[HSE06 on r2SCAN geometries] amorphous InGaZnO4 with a low mass density of 5.53 g cm⁻³, O atom (bonded to 2 In, 1 Ga and 1 Zn; 2.62 Å from the defect) at interstitial H (charge -1; as a hydroxyl; nearest metals Zn at 2.4 Å, Ga at 2.4 Å, Ga at 2.5 Å, Ga at 2.6 Å and In at 2.7 Å) (remark: such values missed their lab check; a learned potential made the glass; metals trap two of the electrons, and in HSE06 such forms are almost never as stable as charge +1; includes a lasting rearrangement of the glass): C_Q (e²qQ/h) of ¹⁷O = 2.02 MHz